Q: What does r2SCAN+rVV10 give for a (114) slab of KBaAg₂Te₄ (I4mm)?
A: The specific surface energy is 0.50 J/m².

Task: estimate the r2SCAN+rVV10 result for a (201̄) slab of Ba₂Rh₂Sn (C2/c).
Answer: specific surface energy 0.82 J/m²

Q: What does r2SCAN meta-GGA give for a (101̄2) slab of K₂TeO₃ (potassium tellurite) (P3̄)?
A: The specific surface energy is 0.31 J/m².

Q: What does r2SCAN meta-GGA give for a (100) slab of Ga₂Se₅ (I4/m)?
A: The specific surface energy is 0.18 J/m².

Q: What does r2SCAN meta-GGA give for a (101̄0) slab of SrTa₄O₁₁ (P6₃22)?
A: The specific surface energy is 1.23 J/m².

Task: estimate the r2SCAN+rVV10 result for the (010) surface of Ca5Al2Sb6 (Pbam).
Answer: specific surface energy 0.80 J/m²

Task: estimate the r2SCAN+rVV10 result for a (001) slab of SiSeS (Ima2).
Answer: specific surface energy 0.13 J/m²

Q: What does r2SCAN+rVV10 give for a (101̄3) slab of CaGaSn (P6₃/mmc)?
A: The specific surface energy is 0.93 J/m².

Q: What does r2SCAN+rVV10 give for a (021) slab of CaBi₂ (Cmcm)?
A: The specific surface energy is 0.59 J/m².

Task: estimate the r2SCAN meta-GGA result for a (121) slab of LaPr₃Ga₄O₁₂ (Pm).
Answer: specific surface energy 1.31 J/m²

Q: What does r2SCAN meta-GGA give for a (101) slab of LiMgAg₄ (C2/m)?
A: The specific surface energy is 0.88 J/m².

Task: estimate the r2SCAN meta-GGA result for the (10-1) surface of NiRhB (C2/m) (no spin).
Answer: specific surface energy 2.17 J/m²

Task: estimate the r2SCAN meta-GGA result for a (011̄8) slab of Zr₂AsTe (R3m).
Answer: specific surface energy 0.78 J/m²

Q: What does r2SCAN meta-GGA give for a (0001) slab of YSc₃Ni₄ (R3̄m) (nonmagnetic calculation)?
A: The specific surface energy is 1.36 J/m².

Q: What does r2SCAN meta-GGA give for a (0001) slab of GeVO₂ (R3̄m)?
A: The specific surface energy is 0.42 J/m².

Q: What does r2SCAN meta-GGA give for a (202̄1) slab of Ca₂Pt₆As₃ (P6̄2m)?
A: The specific surface energy is 1.07 J/m².